Calculated properties

formula	system	theory	remark	result
baddeleyite-type hafnium(IV) oxide	lanthanum-on-hafnium substitution adjacent to a niobium-on-hafnium substitution (La_Hf–Nb_Hf), charge +2, spin 1, about C1 symmetry, nucleus: Hf with 7 O at 2.02 to 2.51 Å, 6.39 Å from the atom with the most spin	DD-PBE0 on HSE06 geometries	the isotropic part lacks core polarization	isotropic component of the ¹⁷⁷Hf hyperfine tensor -10.4 MHz; ¹⁷⁷Hf anisotropic hyperfine parameter b (A∥ = a + 2b) -0.45 MHz
sphalerite (zinc monosulfide)	zinc divacancy (V_Zn–V_Zn), charge -2, atom: S with 1 S at 2.13 Å and 2 Zn at 2.38 Å, 1.7 Å from the defect	HSE06 ΔSCF on r²SCAN geometries	such values missed their lab check, which had only other elements	S 2p BE shift vs. pristine crystal 0.02 eV
α-cristobalite SiO2(101) slab bearing 4.9 single silanols (≡Si-OH) per square nanometer of surface	band of the antisymmetric deformation of CH3 bonded to Al (8 modes per cell) at the reacting site after the step O-SiMe3* + Al2Me6 → O-Al2Me5* + SiMe4 (earlier: SiMe3(NMe2) binds at O-H and loses NMe2 as HNMe2), cell covering 1.6 square nanometres	GGA-PBEsol	not checked against measurements; the product may have lower forms; rough, from few k-points	IR band intensity per simulation cell (sum over both field directions parallel to the surface) 10 km/mol
the reaction SiH3Cl* → SiH3* + Cl* on Co/Si-terminated CoSi(100) precovered with 3.2 Me-amd per nm²	1.56 nm² cell, Me-amd: N,N'-dimethylacetamidinate	harmonic transition-state theory on rev-vdW-DF2	this method missed its lab check on clean surfaces' barriers; the layer rearranges into a lower form than its reference; the layer has a lower arrangement that the search missed	log10 of the reverse rate constant in s⁻¹ at 300 °C, per site at unit coverages 0.7
c-diindium trioxide	phosphorus interstitial defect (P_i), 1E20 defects/cc, defect charge +5, free-carrier scattering off	r²SCAN + T-matrix and Boltzmann transport	this method missed its lab check on dopants that give free carriers; the defect's scattering is probably a little low; rough, as an atom is too loosely held to be harmonic	kL (T = 300 K, boundary scattering length 20 nm) 2.52 W/(m K); kL (T = 300 K, boundary scattering length 100 nm) 3.10 W/(m K); kL (T = 300 K, boundary scattering length 1000 nm) 4.02 W/(m K)
gallium zinc oxide (amorphous, 1 Ga per 1 Zn)	O atom (bonded to 2 Ga and 1 Zn; 3.97 Å from the defect) at an O vacancy (charge +2; the missing O was bonded to 3 Ga; nearest metals Ga at 1.8 Å, Ga at 1.8 Å, Ga at 2.3 Å, Zn at 3.3 Å and Zn at 3.4 Å)	r²SCAN	not checked against measurements; a learned potential made the glass; includes a lasting rearrangement of the glass; without the cell's charged background, about 0.2 eV higher per unit of positive charge; with the core hole its sign may differ	initial-state O 1s core-level shift (CLS) from the mean O binding energy in the defect-free film -0.48 eV; initial-state ΔBE(O 1s) vs. the same atom without the defect -0.12 eV
H-saturated Si(100)-2×1 (two H per dimer, one on each Si)	reaction Si-H* + Ge(OEt)4 → Si-Ge(OEt)3* + EtOH (ligand exchange on a hydrogen-ended surface), calculated in a cell of 1.18 square nanometers	rev-vdW-DF2//r²SCAN+rVV10	not checked against measurements	reactant Ead (negative for exothermic adsorption) -0.60 eV; energy of reaction ΔEr (reactants and products both separated) -0.49 eV; reaction energy ΔE at the best site sampled, with reactants and products at infinite separation -0.64 eV; ΔE (separated reactants → adsorbed products, before desorption) -1.07 eV; energy cost of releasing the product molecule from the surface into the gas phase 0.58 eV
wurtzite (B4) ZnO with a bare (10-10) surface	C atom (in C2H6N; bonded to 3 H and N; one of 2 alike) of the adsorbed product of the step Zr(NMe2)4 → Zr(NMe2)3* + NMe2*, areal coverage of 0.75 per square nanometer	r²SCAN on r²SCAN+rVV10 geometries	the product may have lower forms	C Bader charge (ground state) 0.33 e; Bader charge on C in the core-hole state, including the charge of the hole -0.75 e; increase in the adsorbate's Bader electron population with the core hole (an overestimate of the charge transfer) 0.20; difference between the highest and lowest initial-state C 1s shifts of like atoms 0.14 eV